Computed values

* low-density a-InGaZnO4 (ρ = 5.53 g/cm³), O atom (bonded to 2 In and 2 Zn; 2.71 Å from the defect) at an O vacancy holding one H (charge +1; as H on metal; the missing O was bonded to 3 In and 1 Zn; nearest metals In at 1.8 Å, In at 2.5 Å, In at 2.8 Å, In at 2.9 Å and Zn at 3.0 Å): LAK on r²SCAN geometries (remark: such values missed their lab check; a learned potential made the glass) ¹⁷O C_Q -1.35 MHz